| Compound | Space group | Theory | Result |
|---|---|---|---|
| Cs2RbMg3H9 | R-3m | PET-OMAD-S+D3(BJ) (machine-learned potential) | elastic modulus C44 19.26 GPa; maximum zone-centre vibrational frequency of the computational cell 1377 1/cm; formation energy referenced to the R-3m phases of CsMgH3 and RbMgH3 0.660 meV atom⁻¹; ν (Hill average) 0.196; polycrystalline P-wave velocity 4.149 km s⁻¹; polycrystalline shear wave velocity 2.552 km s⁻¹ |
| La2AlTe | Cmcm | HSE06 | DOS near EF (about ±0.2 eV) 0.519 states/eV per atom |